Computed values

formula & symmetry & system & functional & cell parameter a [angstrom] & lattice constant c [angstrom] & mean distance between the dopant and its 6 nearest neighbours [angstrom] & relative change in mean atomic volume [%] \\
\hline
rhombohedral Sb2Se3 & R-3m & As substituting for Se (6-fold site), 1 in 21 & PBE+D3(BJ) & 4.009 & 28.04 & 2.892 & -0.813 \\